* AsGd2O2 [I4/mmm]: DFT-PBEsol transverse elastic wave velocity in the polycrystal 2.054 km/s, elastic Debye temperature θ_D 260.3 K
* Al2N5Sc3 [Immm]: DFT-r2SCAN bulk modulus B 231 GPa
* Ag2GeS2Se2Zn [Fmm2]: r²SCAN+rVV10 (remark: doubtful: it includes the strain energy of another functional's geometry) heat of formation -0.41 eV atom⁻¹
* TiRhAl6 [P4/mmm]: rSCAN electronic DOS in a window of about ±0.2 eV centered on the Fermi energy 0.267 states/eV per atom
* tantalum disulfide (TaS2) [R-3m]: HSE06+D3(BJ) electronic DOS in a window of about ±0.2 eV centered on the Fermi energy 0.380 states/eV per atom, average Fermi velocity 6.811 10⁵ m/s
* CaHgI2 [R-3m]: DFT-PBEsol directional harmonic mean hole mass ⟨1/m_h*⟩⁻¹ 0.535 mₑ, G_H 5.06 GPa, VRH-averaged elastic modulus E 12.58 GPa, stiffness matrix element C11 20.66 GPa, stiffness matrix element C12 5.15 GPa
* Ga2LaSc [P4/mmm], -1% strain applied along the [001] axis: r²SCAN+SOC V/N 22.4 Å³/atom
* Be2Cd3SSe4 [R3m]: r²SCAN+rVV10+SOC V/N 23.0 Å³/atom
* rhombohedral perovskite CuLaO3, -1.5% equibiaxial strain in (10-10): DFT-r2SCAN calculated band-gap energy 0.00 eV
* ReS3TeV [P3m1], at the lattice parameters of MoReS3Te: r²SCAN+D3(BJ) (remark: without LO-TO splitting) top zone-centre optical mode 448 cm⁻¹
* AlPSeZn [R3m]: DFT-r2SCAN V/N 21.5 Å³/atom
* As4Ga2In5Sb3 [R3m], uniaxial [0001] strain of -3.6%, laterally clamped: r²SCAN+D3(BJ) E_strain 13.30 meV/atom, σ (uniaxial, tension positive) -4.129 GPa
* Ta2Ru [P4/mmm]: GAM V/N 16.7 Å³/atom
* CoMnN2Zn6 [I4/mmm]: PBEsol+SOC (remark: doubtful: the cell and its end members may not have kept one structure) enthalpy of mixing ΔH_mix from the P4/mmm end members Zn3CoN and MnZn3N -10.54 meV/atom
* AlGa3InSb5 [R3m], -2% equibiaxial strain in (0001): DFT-r2SCAN V/N 29.3 Å³/atom
* Pb3SeTe2 [Immm], +1% biaxial strain in the (001) plane: DFT-r2SCAN E_strain 1.760 meV/atom, average in-plane stress (tensile positive) 0.836 GPa
* chalcopyrite MgSiN2 [I-42d], at 5 GPa: r²SCAN0 calculated band-gap energy 5.89 eV; vs observed: MgSiN2 (Pna21) at ambient pressure: band gap 5.6 eV (X-ray emission and absorption)
* AlCuMg [Imma], under 15 GPa pressure: DFT-PBEsol electronic DOS in a window of about ±0.2 eV centered on the Fermi energy 0.204 states/eV per atom
* Al2Cu3O6Y [C2/m]: DFT-PBEsol G_H 61.72 GPa, VRH-averaged elastic modulus E 163.7 GPa, highest zone-center phonon frequency of the computed cell 733.5 cm⁻¹, ν (Hill average) 0.326, longitudinal wave speed c_L in a polycrystal 6.782 km/s, transverse elastic wave velocity in the polycrystal 3.449 km/s
* Br6CsHgY [P312]: HISS calculated band-gap energy 3.82 eV
* B2NPt2Sr [I4/mmm], under 5 GPa pressure: mBEEF V/N 12.6 Å³/atom
* In5P2Sb3 [Imm2]: PET-MAD-S 1.6 (machine-learned potential) heat of formation -0.26 eV atom⁻¹
* I4Li2NaTl [Cmmm]: DFT (LDA) V/N 30.8 Å³/atom
* Y3Sb2Te [P-3m1]: DFT-r2SCAN (remark: without LO-TO splitting) top zone-centre optical mode 176 cm⁻¹
* strontium orthosilicate (Sr2SiO4) [I4/mmm]: r²SCAN+D3(BJ) heat of formation -3.15 eV atom⁻¹; vs observed: Sr2SiO4 (phase not stated): formation enthalpy -2304.5 kJ/mol (298 K)
* CuKTe [Cmcm]: r²SCAN+D3(BJ)-ATM (remark: without LO-TO splitting) top zone-centre optical mode 285 cm⁻¹
* In2GaAs2Sb [P3m1], +1.6% uniaxial strain along [0001]: optB86b-vdW electronic DOS in a window of about ±0.2 eV centered on the Fermi energy 0.081 states/eV per atom
* Mn2OSe [P3m1], under 1 GPa pressure: DFT (LDA) electronic DOS in a window of about ±0.2 eV centered on the Fermi energy 0.574 states/eV per atom, average Fermi velocity 2.357 10⁵ m/s, DOS spin polarization near E_F 33.44 %, maximum local spin moment 1.510 μB
* AlGaIn2P4 [Pm], uniaxial [010] strain of -3%, laterally clamped: SCAN+rVV10 E_strain 10.54 meV/atom, σ (uniaxial, tension positive) -4.937 GPa
* Ga2PdSc3 [P4/mmm]: DFT-r2SCAN heat of formation -0.76 eV atom⁻¹
* HfTa2Nb2 [C2/m]: DFT (LDA) heat of formation 0.04 eV atom⁻¹
* InRh2Zn [Fm-3m]: HISS electronic DOS in a window of about ±0.2 eV centered on the Fermi energy 0.236 states/eV per atom